Relaxed structures from a DFT study of N at the coincidence interface of Cu(111) with O-terminated α-quartz SiO2(0001)

They can include metastable forms and reference structures, such as a clean host or a free molecule. Learned potentials proposed many of the starting structures, and made any amorphous part.

A periodic cell (Cu86NO36Si15), relaxed in r2SCAN with the first 21 atoms held:
138
Lattice="7.585 4.3792 0 -7.585 4.3792 0 0.9284 1.6236 25.1475" pbc="T T T"
Si -5.202 5.273 21.644
Si -0.145 5.273 21.644
Si 4.911 5.273 21.644
O -0.626 3.957 22.442
O 4.431 3.957 22.442
O 1.903 8.336 22.442
O -5.014 6.44 22.781
O 0.042 6.44 22.781
O 5.099 6.44 22.781
Cu -2.304 3.803 23.806
Cu 2.752 3.803 23.806
Cu 0.224 8.182 23.806
Cu 0.218 3.717 24.172
Cu -6.228 5.935 24.248
Cu -3.625 5.899 24.156
Cu -1.172 5.935 24.248
Cu 1.432 5.899 24.156
Cu 3.885 5.936 24.248
Cu 6.489 5.899 24.156
Cu -2.31 8.096 24.172
Cu 2.747 8.097 24.172
Cu -2.049 1.392 1.017
Cu 0.504 1.407 1.033
Cu -3.321 3.552 0.994
Cu 1.736 3.55 0.991
Cu -4.577 5.768 1.02
Cu -2.025 5.786 1.032
Cu 0.478 5.769 1.015
Cu 3.033 5.79 1.032
Cu -0.792 7.931 0.994
Cu -5.83 3.564 1.085
Cu -0.774 3.564 1.082
Cu 4.282 3.564 1.08
Cu -2.052 2.836 3.104
Cu 0.494 2.836 3.12
Cu 3.003 2.838 3.103
Cu -5.833 5.03 3.108
Cu -3.308 5.022 3.098
Cu -0.78 5.032 3.101
Cu 1.747 5.025 3.085
Cu 4.279 5.035 3.101
Cu 6.807 5.022 3.091
Cu -2.039 7.217 3.118
Cu 0.473 7.214 3.104
Cu 3.023 7.22 3.128
Cu -0.783 2.095 5.167
Cu 1.75 2.096 5.188
Cu -4.575 4.293 5.198
Cu -2.05 4.287 5.176
Cu 0.476 4.294 5.166
Cu 3.004 4.299 5.162
Cu 5.536 4.295 5.172
Cu -3.32 6.479 5.171
Cu -0.792 6.477 5.183
Cu 1.739 6.482 5.168
Cu 4.28 6.485 5.192
Cu 0.482 8.665 5.174
Cu 0.491 1.346 7.249
Cu -0.785 3.538 7.231
Cu 1.739 3.563 7.235
Cu 4.263 3.564 7.224
Cu -2.07 5.733 7.248
Cu 0.467 5.743 7.238
Cu 3.006 5.755 7.232
Cu -0.789 7.931 7.242
Cu -3.304 3.554 7.292
Cu -4.578 5.747 7.285
Cu 5.546 5.741 7.261
Cu 1.744 7.931 7.261
Cu 0.478 2.8 9.274
Cu 3.014 2.894 9.308
Cu -0.836 4.985 9.278
Cu 1.739 5.031 9.308
Cu 4.256 5.021 9.304
Cu 6.85 5.012 9.34
Cu -2.077 7.203 9.267
Cu 0.477 7.19 9.32
Cu 3.003 7.17 9.34
Cu -2.017 2.799 9.365
Cu -5.829 4.962 9.374
Cu -3.317 4.998 9.406
N -4.553 5.177 10.948
Cu 0.435 4.287 11.228
Cu 1.706 2.122 11.309
Cu 5.524 4.306 11.252
Cu -0.818 6.439 11.25
Cu 4.287 6.421 11.323
Cu 2.992 4.301 11.433
Cu 1.675 6.419 11.415
Cu -0.779 2.106 11.496
Cu -2.027 4.254 11.46
Cu -3.275 6.564 11.51
Cu 0.425 8.612 11.469
Cu -4.676 3.913 12.308
O -2.764 4.054 13.241
O 2.213 6.846 13.334
Cu 1.106 3.323 13.374
O 2.657 4.277 13.389
Cu -1.513 7.574 13.37
O 0.044 8.523 13.432
O -0.438 2.35 13.518
O -3.056 6.632 13.553
Si -2.698 5.238 14.326
Si 2.518 5.612 14.32
Si 7.502 5.424 14.418
O -1.232 5.512 15.01
O -6.243 5.739 15.133
O 3.884 5.852 15.141
O 1.328 5.253 15.387
O -3.746 4.956 15.525
O 6.376 5.073 15.522
Si -5.141 5.294 16.244
Si -0.097 5.337 16.153
Si 4.959 5.386 16.243
O -0.439 3.981 16.972
O 4.474 4.03 16.967
O 1.929 8.341 16.982
O -0.039 6.584 17.184
O -4.958 6.521 17.272
O 5.167 6.587 17.292
Si 3.537 3.244 18.027
Si -1.457 3.275 18.028
Si 0.929 7.595 18.009
O 2.552 4.299 18.742
O -2.423 4.373 18.709
O -0.002 8.697 18.732
O -0.568 2.505 19.131
O 1.838 6.805 19.085
O -3.109 6.891 19.116
Si -2.65 5.518 19.833
Si 2.378 5.478 19.837
Si 7.449 5.496 19.836
O -6.297 5.74 20.549
O -1.238 5.781 20.566
O 3.801 5.758 20.552
O -3.779 5.041 20.888
O 1.283 5.014 20.927
O 6.333 5.043 20.909

A slab (Cu86NO36Si15), relaxed in r2SCAN with the first 21 atoms held:
138
Lattice="7.585 4.3792 0 -7.585 4.3792 0 0 0 38.24" pbc="T T F"
Si -5.202 5.273 15.037
Si -0.145 5.273 15.037
Si 4.911 5.273 15.037
O -5.682 3.957 15.834
O -0.626 3.957 15.834
O 4.431 3.957 15.834
O -2.486 2.061 16.173
O 2.571 2.061 16.173
O 0.042 6.44 16.173
Cu -2.304 3.803 17.198
Cu 2.752 3.803 17.198
Cu 0.224 8.182 17.198
Cu -1.096 1.52 17.548
Cu -3.625 5.899 17.548
Cu 1.432 5.899 17.548
Cu 1.357 1.556 17.64
Cu -4.838 3.718 17.564
Cu 0.218 3.717 17.564
Cu 5.275 3.717 17.564
Cu -1.172 5.935 17.64
Cu 3.885 5.936 17.64
O -0.527 1.843 6.505
O -3.056 6.223 6.505
O 2.001 6.223 6.505
O -0.757 3.022 7.58
O 4.301 3.023 7.581
O 1.772 7.401 7.581
Si -0.219 1.566 8.069
Si -2.748 5.945 8.069
Si 2.309 5.945 8.069
O 1.273 1.399 8.6
O -1.255 5.777 8.599
O 3.801 5.778 8.6
O -3.752 5.069 8.976
O 1.304 5.069 8.976
O 6.361 5.069 8.976
Si -5.201 5.304 9.666
Si -0.144 5.304 9.665
Si 4.912 5.304 9.666
O -5.659 3.916 10.358
O -0.603 3.916 10.358
O 4.454 3.916 10.358
O -2.516 2.097 10.775
O 2.541 2.097 10.775
O 0.013 6.476 10.774
Si -1.569 3.215 11.455
Si 3.488 3.215 11.455
Si 0.96 7.594 11.455
O -2.507 4.34 12.131
O 2.549 4.34 12.131
O 0.021 8.719 12.131
O -0.624 2.504 12.559
O -3.152 6.883 12.559
O 1.904 6.883 12.559
Si -0.14 1.125 13.243
Si -2.668 5.504 13.244
Si 2.389 5.504 13.243
O 1.289 1.38 13.95
O -1.238 5.759 13.949
O 3.818 5.76 13.95
O -3.767 5.026 14.327
O 1.29 5.026 14.328
O 6.346 5.026 14.327
Cu 0.134 0.805 19.527
Cu -1.123 3.023 19.549
Cu -2.394 5.187 19.532
Cu 2.661 5.183 19.526
Cu 1.407 7.403 19.55
Cu -3.625 3.04 19.565
Cu 1.431 3.041 19.565
Cu 3.934 3.023 19.552
Cu -4.904 5.195 19.614
Cu 0.155 5.196 19.615
Cu 5.21 5.196 19.616
Cu -1.095 7.42 19.565
Cu -2.382 2.291 21.631
Cu 0.144 2.285 21.622
Cu 2.673 2.292 21.625
Cu -6.187 4.479 21.629
Cu -3.639 4.479 21.646
Cu -1.126 4.477 21.63
Cu 3.925 4.477 21.631
Cu 6.475 4.481 21.648
Cu -2.381 6.666 21.622
Cu 0.149 6.674 21.625
Cu 2.674 6.662 21.618
Cu 1.417 4.48 21.653
Cu -1.12 1.56 23.71
Cu 1.41 1.559 23.698
Cu -4.912 3.747 23.684
Cu -2.378 3.746 23.7
Cu 0.144 3.747 23.696
Cu 2.674 3.741 23.703
Cu 5.202 3.753 23.69
Cu -3.648 5.942 23.692
Cu -1.11 5.941 23.69
Cu 1.409 5.944 23.703
Cu 3.941 5.934 23.697
Cu 0.151 8.129 23.705
Cu -2.378 5.209 25.74
Cu 0.143 0.832 25.776
Cu -3.643 3.017 25.75
Cu -1.116 3.018 25.773
Cu 1.407 3.014 25.772
Cu 3.936 3.018 25.757
Cu -4.91 5.207 25.76
Cu 0.144 5.208 25.773
Cu 2.673 5.199 25.755
Cu 5.201 5.206 25.79
Cu -1.117 7.404 25.756
Cu 1.413 7.403 25.764
Cu -2.38 2.301 27.841
Cu 2.671 2.276 27.841
Cu -6.176 4.486 27.825
Cu -3.646 4.475 27.815
Cu -1.136 4.482 27.814
Cu 1.399 4.472 27.826
Cu 3.934 4.46 27.82
Cu -2.387 6.666 27.79
Cu 0.153 6.695 27.826
Cu 2.686 6.655 27.795
Cu 0.155 2.293 27.855
Cu 6.481 4.469 27.858
Cu -4.922 3.633 29.841
Cu 1.402 5.889 29.849
Cu 3.944 5.904 29.845
Cu -1.085 5.973 29.809
Cu -1.15 1.582 29.875
Cu -2.406 3.745 29.919
Cu 0.107 3.776 29.887
Cu 2.667 3.756 29.865
Cu 5.204 3.759 29.868
Cu -3.575 5.999 29.865
Cu 1.387 1.631 29.983
Cu 0.106 8.126 30.037
N -6.123 4.477 31.085
Cu -4.518 5.022 31.791
Cu -2.167 5.25 31.77

A slab (Cu86NO36Si15), relaxed in r2SCAN with the first 21 atoms held:
138
Lattice="7.585 4.3792 0 -7.585 4.3792 0 0 0 38.24" pbc="T T F"
Si -5.202 5.273 15.037
Si -0.145 5.273 15.037
Si 4.911 5.273 15.037
O -5.682 3.957 15.834
O -0.626 3.957 15.834
O 4.431 3.957 15.834
O -2.486 2.061 16.173
O 2.571 2.061 16.173
O 0.042 6.44 16.173
Cu -2.304 3.803 17.198
Cu 2.752 3.803 17.198
Cu 0.224 8.182 17.198
Cu -1.096 1.52 17.548
Cu -3.625 5.899 17.548
Cu 1.432 5.899 17.548
Cu 1.357 1.556 17.64
Cu -4.838 3.718 17.564
Cu 0.218 3.717 17.564
Cu 5.275 3.717 17.564
Cu -1.172 5.935 17.64
Cu 3.885 5.936 17.64
O -0.529 1.845 6.507
O -3.056 6.225 6.508
O 2 6.224 6.507
O -0.757 3.023 7.585
O 4.3 3.025 7.584
O 1.771 7.403 7.583
Si -0.219 1.567 8.071
Si -2.747 5.947 8.072
Si 2.309 5.946 8.071
O 1.274 1.4 8.6
O -1.255 5.78 8.602
O 3.802 5.78 8.601
O -3.751 5.071 8.979
O 1.305 5.07 8.979
O 6.362 5.07 8.979
Si -5.201 5.305 9.667
Si -0.144 5.305 9.668
Si 4.913 5.305 9.667
O -5.66 3.917 10.358
O -0.603 3.916 10.358
O 4.453 3.916 10.358
O -2.516 2.098 10.777
O 2.54 2.098 10.777
O 0.012 6.476 10.778
Si -1.569 3.216 11.456
Si 3.487 3.216 11.456
Si 0.959 7.595 11.456
O -2.508 4.342 12.131
O 2.549 4.342 12.131
O 0.02 8.72 12.131
O -0.625 2.506 12.56
O -3.153 6.885 12.56
O 1.904 6.886 12.56
Si -0.14 1.126 13.244
Si -2.668 5.505 13.244
Si 2.389 5.505 13.244
O 1.289 1.381 13.95
O -1.238 5.76 13.949
O 3.818 5.76 13.949
O -3.767 5.026 14.327
O 1.29 5.026 14.327
O 6.346 5.026 14.328
Cu 0.135 0.806 19.529
Cu -2.391 5.186 19.531
Cu 2.664 5.184 19.529
Cu -3.622 3.042 19.563
Cu -1.12 3.026 19.55
Cu 1.437 3.044 19.561
Cu 3.939 3.022 19.551
Cu -4.902 5.197 19.614
Cu 0.157 5.196 19.617
Cu 5.214 5.197 19.613
Cu -1.093 7.422 19.565
Cu 1.41 7.404 19.552
Cu -2.38 2.295 21.624
Cu 0.149 2.291 21.617
Cu 2.679 2.292 21.623
Cu -6.185 4.48 21.63
Cu -3.635 4.481 21.645
Cu -1.124 4.482 21.635
Cu 3.935 4.475 21.63
Cu -2.374 6.665 21.624
Cu 0.151 6.674 21.628
Cu 2.678 6.662 21.619
Cu 1.423 4.479 21.655
Cu 6.478 4.482 21.654
Cu -1.118 1.574 23.697
Cu 1.412 1.567 23.69
Cu -4.912 3.746 23.677
Cu 2.688 3.737 23.704
Cu 5.215 3.746 23.701
Cu -2.374 3.751 23.697
Cu 0.151 3.758 23.701
Cu -3.637 5.941 23.691
Cu -1.1 5.946 23.712
Cu 1.414 5.938 23.703
Cu 3.949 5.931 23.691
Cu 0.149 8.127 23.71
Cu 0.134 0.841 25.746
Cu -3.643 3.015 25.729
Cu -4.909 5.21 25.73
Cu 2.68 5.189 25.746
Cu -1.116 3.04 25.767
Cu 1.415 3.03 25.777
Cu 3.96 3.005 25.768
Cu -2.361 5.218 25.751
Cu 0.161 5.215 25.814
Cu 5.218 5.204 25.779
Cu -1.103 7.403 25.812
Cu 1.408 7.393 25.757
Cu -2.379 2.302 27.808
Cu 0.126 2.309 27.801
Cu 2.689 2.28 27.808
Cu 3.949 4.444 27.8
Cu -6.196 4.497 27.762
Cu -3.619 4.491 27.763
Cu 2.684 6.635 27.762
Cu -1.121 4.488 27.859
Cu 1.426 4.498 27.908
Cu 6.497 4.475 27.909
Cu -2.372 6.656 27.86
Cu 0.179 6.684 27.92
Cu -4.881 3.762 29.639
Cu 1.348 1.655 29.783
Cu 3.995 5.83 29.781
Cu -1.132 1.573 29.918
Cu -2.408 3.709 29.95
Cu 2.684 3.723 29.919
Cu 5.218 3.708 29.898
Cu 0.121 3.777 29.897
Cu -3.691 5.93 29.948
Cu -1.156 5.913 29.898
Cu 1.435 5.928 30.095
Cu 0.151 8.149 30.104
N 1.609 7.508 31.264
Cu -4.178 2.696 31.666
Cu -5.446 4.902 31.666

A slab (Cu86NO36Si15), relaxed in r2SCAN with the first 21 atoms held:
138
Lattice="7.585 4.3792 0 -7.585 4.3792 0 0 0 38.24" pbc="T T F"
Si -5.202 5.273 15.037
Si -0.145 5.273 15.037
Si 4.911 5.273 15.037
O -5.682 3.957 15.834
O -0.626 3.957 15.834
O 4.431 3.957 15.834
O -2.486 2.061 16.173
O 2.571 2.061 16.173
O 0.042 6.44 16.173
Cu -2.304 3.803 17.198
Cu 2.752 3.803 17.198
Cu 0.224 8.182 17.198
Cu -1.096 1.52 17.548
Cu -3.625 5.899 17.548
Cu 1.432 5.899 17.548
Cu 1.357 1.556 17.64
Cu -4.838 3.718 17.564
Cu 0.218 3.717 17.564
Cu 5.275 3.717 17.564
Cu -1.172 5.935 17.64
Cu 3.885 5.936 17.64
O -0.528 1.845 6.506
O -3.055 6.228 6.507
O 2 6.224 6.506
O -0.756 3.024 7.582
O 4.3 3.026 7.585
O 1.77 7.403 7.583
Si -0.219 1.568 8.07
Si -2.748 5.948 8.071
Si 2.308 5.946 8.07
O 1.273 1.4 8.6
O -1.255 5.781 8.602
O 3.801 5.78 8.601
O -3.752 5.07 8.977
O 1.304 5.069 8.977
O 6.361 5.071 8.978
Si -5.201 5.305 9.666
Si -0.144 5.305 9.667
Si 4.912 5.305 9.666
O -5.66 3.917 10.358
O -0.603 3.916 10.358
O 4.454 3.917 10.358
O -2.517 2.098 10.777
O 2.541 2.098 10.775
O 0.013 6.476 10.777
Si -1.569 3.216 11.456
Si 3.488 3.216 11.456
Si 0.959 7.595 11.456
O -2.508 4.342 12.131
O 2.549 4.341 12.131
O 0.02 8.72 12.131
O -0.625 2.505 12.56
O -3.153 6.885 12.559
O 1.904 6.885 12.56
Si -0.14 1.125 13.244
Si -2.668 5.505 13.244
Si 2.389 5.505 13.244
O 1.289 1.381 13.95
O -1.239 5.76 13.949
O 3.818 5.76 13.949
O -3.767 5.026 14.327
O 1.29 5.026 14.327
O 6.346 5.026 14.328
Cu 0.137 0.806 19.529
Cu -2.39 5.188 19.531
Cu 2.664 5.184 19.529
Cu 1.411 7.404 19.548
Cu -3.619 3.042 19.564
Cu -1.118 3.024 19.551
Cu 1.437 3.042 19.562
Cu 3.939 3.023 19.551
Cu -4.898 5.196 19.613
Cu 0.159 5.197 19.615
Cu 5.214 5.198 19.616
Cu -1.091 7.423 19.564
Cu -2.374 2.294 21.634
Cu 0.15 2.286 21.621
Cu 2.682 2.291 21.623
Cu -6.178 4.478 21.625
Cu -3.628 4.481 21.647
Cu -1.119 4.48 21.629
Cu 3.934 4.477 21.629
Cu -2.373 6.669 21.622
Cu 0.157 6.676 21.623
Cu 2.684 6.663 21.616
Cu 1.423 4.478 21.653
Cu 6.481 4.484 21.652
Cu -1.113 1.567 23.72
Cu 1.416 1.558 23.689
Cu -4.898 3.747 23.678
Cu 0.149 3.748 23.698
Cu 2.687 3.734 23.699
Cu -2.36 3.75 23.706
Cu 5.21 3.755 23.699
Cu -3.632 5.945 23.694
Cu -1.097 5.947 23.688
Cu 1.421 5.94 23.694
Cu 3.953 5.931 23.695
Cu 0.159 8.134 23.699
Cu -3.621 3.012 25.732
Cu -4.899 5.212 25.739
Cu -2.346 5.223 25.74
Cu 2.688 5.186 25.739
Cu 1.423 7.401 25.743
Cu 0.149 0.839 25.774
Cu -1.106 3.024 25.814
Cu 1.411 3.006 25.76
Cu 3.95 3.021 25.775
Cu 0.157 5.211 25.772
Cu 5.213 5.21 25.811
Cu -1.098 7.417 25.758
Cu -3.598 4.491 27.741
Cu 2.7 6.637 27.743
Cu 2.67 2.277 27.839
Cu 1.417 4.449 27.794
Cu -6.17 4.488 27.792
Cu -2.343 6.693 27.793
Cu 0.165 6.695 27.838
Cu -2.388 2.303 27.894
Cu 0.173 2.274 27.887
Cu -1.104 4.493 27.86
Cu 3.945 4.475 27.86
Cu 6.505 4.481 27.885
Cu -4.833 3.717 29.649
Cu 1.398 5.83 29.784
Cu -3.548 6.023 29.782
Cu -1.139 1.584 29.907
Cu 0.153 3.719 29.889
Cu 2.688 3.737 29.906
Cu 5.242 3.775 29.888
Cu -1.091 5.95 29.903
Cu -2.374 3.797 29.972
Cu 3.912 5.924 29.975
Cu 1.444 1.55 30.069
Cu 0.181 8.12 30.067
N -5.975 4.367 31.264
Cu -4.2 4.838 31.681
Cu 2.129 6.981 31.678
